* gas-phase reaction TeI2 + NH3 → TeI(NH2) + HI: ωB97M-V transition-state imaginary wavenumber (magnitude) 455 cm-1, dTS(N-H), breaking bond 1.545 Å, dTS(Te-I), breaking bond 3.652 Å, forming I-H bond length in the transition state 1.746 Å, forming Te-N bond length in the transition state 2.046 Å
* boron-doped wurtzite Al0.67Sc0.33N (4.17% of cation sites), stress-free, Al30Sc16B2N48 SQS supercell, one configuration: LDA stiffened longitudinal acoustic velocity along c 8.63 km s⁻¹
* one antimony atom on an unsupported hexagonal BN monolayer with a 21.8° tilt boundary of five- and seven-membered rings, with N-N bonds, transition-state structure for through-plane migration across the sheet: r2SCAN+rVV10 z (mid-plane of the sheet = 0) -0.12 Å, net Bader charge of Sb 1.50 e, Hirshfeld-partitioned spin magnetization on Sb 0.54 Bohr magnetons, N↑ − N↓ 1 Bohr magnetons, closest Sb–N distance 1.99 Å, closest Sb–B distance 2.09 Å
* fluorinated bixbyite Y2O3(111), with 3.1 bridging F per nm²: HSE06//r2SCAN+rVV10 (remark: a thin slab's edges, which may be those of its other face) energy of the top of the valence band relative to the vacuum level -6.72 eV, vacuum-aligned conduction band minimum -1.59 eV
* dissociative electron capture by gaseous SiHCl2Br to give SiHCl2⁻ and atomic bromine: ωB97M-V//ωB97X-D3(BJ) (remark: not checked against measurements) thermodynamic energy threshold E_thr at 0 K 1.53 eV
* t-Hf0.5Zr0.5O2 (space group P42/nmc) co-doped with 6.25% Ga and 6.25% Sc on cation sites plus 3.12% compensating V_O per O site, stress-free, Hf14Zr14Ga2Sc2O62 SQS supercell, one configuration: HSE06 (remark: the same calculation in r2SCAN+rVV10 missed its lab check) average clamped static dielectric constant 30.3, smallest principal component of the clamped static dielectric tensor 25.6, intermediate principal component of the static permittivity tensor (clamped) 31.7, highest principal static relative permittivity at constant strain 33.6
* *CH3CH2CH2 → *CH3CHCH2 + *H on the Al/Co-terminated CoAl(110) facet: optB88-vdW//rev-vdW-DF2 (remark: the same calculation in rev-vdW-DF2 missed its lab check) Ea from the adsorbed reactant 0.21 eV
* the gas-phase dissociation IrH(PF3)2⁻ → IrH(PF3) + PF3⁻: ωB97M-V//ωB97X-D3(BJ) (remark: not checked against measurements) dissociation energy at 0 K 4.42 eV
* non-crystalline In-Ga oxide of metal composition In:Ga = 1:1, In atom (neighbours O at 2.15, 2.16, 2.19, 2.22 and 2.25 Å; nearest metal Ga at 3.20 Å; 4.97 Å from the defect) at an O vacancy (charge +1; the missing O was bonded to 2 In and 1 Ga; nearest metals In at 1.9 Å, In at 2.0 Å, Ga at 2.3 Å, Ga at 3.6 Å and Ga at 3.6 Å): HSE06 on r2SCAN geometries (remark: not checked against measurements; a learned potential made the glass; this method's Ga and In couplings were 30 to 70% too small in two measured radicals; the isotropic part lacks core polarization; this form is never the stable one in HSE06) isotropic ¹¹⁵In HFCC 78.1 MHz, smallest-magnitude principal value of the ¹¹⁵In hyperfine tensor 77.0 MHz, A_mid(¹¹⁵In) (hyperfine principal value of intermediate magnitude) 77.1 MHz, ¹¹⁵In hyperfine coupling tensor principal component (largest in magnitude) 80.3 MHz
* otherwise clean Si(001)-2×1 with one Ge atom replacing the atom at the nearest equivalent top site not bonded to the site, reaction PH2* → PH* + H* (decomposition of an adsorbed fragment; the group's H moves to a surface Si atom that is two bonds from its site, and its P atom bonds to a surface Ge atom that is two bonds from its site) at the two atoms of one dimer (Si-PH2 and Si-H), 2.36 nm² slab cell: rev-vdW-DF2//r2SCAN+rVV10 (remark: not checked against measurements; a bare dimer is flat rather than buckled in some state) reaction energy to the product, at the best site found -0.54 eV
* reaction Ni(dmap)2(g) + 2 SiH3Cl(g) → NiSi(s) + 2 CH3N(CH3)CH2C(CH3)O(g) + SiCl2(g) + 4 H2(g), dmap: 1-dimethylamino-2-propoxide: optB88-vdW//rev-vdW-DF2 (remark: this method missed its lab check, putting depositions too far uphill) reaction energy (electronic) 1.41 eV, thermodynamic driving force as ΔG of reaction at 200 °C, each gas at 1 bar -2.04 eV, thermodynamic driving force as ΔG of reaction at 300 °C, each gas at 1 bar -2.66 eV, thermodynamic driving force as ΔG of reaction at 400 °C, each gas at 1 bar -3.28 eV
* a-In–Ga–Zn–O with cation ratio In:Ga:Zn = 1:4:1, O atom (bonded to 3 Ga; 1.96 Å from the defect) at an O vacancy (charge +2; the missing O was bonded to 3 Ga; nearest metals Ga at 1.8 Å, Ga at 2.1 Å, Ga at 2.3 Å, In at 2.8 Å and Ga at 3.3 Å): r2SCAN (remark: not checked against measurements; a learned potential made the glass; includes a lasting rearrangement of the glass; without the cell's charged background, about 0.2 eV higher per unit of positive charge; with the core hole its sign may differ) O 1s XPS binding energy shift (initial-state approximation) referenced to the mean of all O sites in the defect-free film 0.27 eV, initial-state O 1s core-level binding energy shift relative to the same atom in the defect-free structure 0.57 eV